Calculated properties

Formula, Space group, System, measured, Functional, Remark, Result
GaAl5Sb6, Pm, "neutral Al-on-Sb antisite (site 6 of 6), 24-atom cell", -, revPBE+D3(BJ), -, computed HOMO-LUMO energy gap ΔEHL 0.000 eV
germanium monosulfide, -, "neutral sulfur vacancy in a sheet, supercell of 32 atoms", -, PBE, -, thickness excluding van der Waals radii 2.591 Å; mean outward relaxation of the nearest neighbours around the defect -0.401 Å; maximum host-atom displacement 0.558 Å
ilmenite-type potassium metaantimonate, -, -, -, HSE06@PBE, -, computed band gap 4.6 eV
BiSbSe3, Pnma, -, -, PBE, -, mean atomic volume 30 A^3/atom
Mo4S3Te5, Pm, -, -, rev-vdW-DF2, -, computed largest energy gap near the Fermi level 0.654 eV; computed HOMO-LUMO energy gap ΔEHL 0.654 eV
zirconium tantalum carbide ZrTa5C6, P-3m1, "neutral zirconium vacancy, supercell of 48 atoms", -, r²SCAN, -, mean outward relaxation of the nearest neighbours around the defect 0.055 Å; maximum host-atom displacement 0.074 Å
intermetallic RuCuAl4, R-3m, "(11-20) facet, 6.1 Å slab", -, PBE, -, DOS within ~0.2 eV of EF 0.632 states/eV per atom
BST50, R3m, "neutral titanium vacancy (site 1 of 2), supercell of 30 atoms", -, PBE+U, -, cell spin magnetic moment 3.993 μB; max. atomic spin moment ms 0.849 μB
Mg3Cd3SeTe5, Cm, -, -, LDA, -, harmonic mean of the directional hole effective masses 0.296 mₑ
titanium molybdenum silicide TiMoSi4, F222, "(1 1 0) facet, 6.1 Å slab", -, PBEsol, -, electron work function 4.1 eV
rutile titanium dioxide, P42/mnm, "(0 0 1) facet, 7.4 Å slab", "TiO2 (rutile, P42/mnm): electron affinity 4 eV", PBE, -, electron affinity 4.1 eV
W2MoCrN4, Cm, "(010) surface, 7.1 Å film", -, r²SCAN, doubtful, electron work function 4.5 eV
ZrTa2C3, P-3m1, "(10-10) surface, 8.4 Å film", -, PBE, -, surface energy 3.5 J m-2
B6N3AsP2, Cm, -, -, PBEsol, -, DOS within ~0.4 eV of EF 0.040 states/eV per atom
sodium bismuth niobium oxide Na2BiNbO6, R3, "neutral sodium vacancy (site 1 of 2), supercell of 30 atoms", -, LAK, -, cell spin magnetic moment 0.999 μB; max. atomic spin moment ms 0.097 μB
MnCrAl2O4Cl4, Fmm2, "sheet, 2-layer", -, rVV10, -, max. atomic spin moment ms 3.235 μB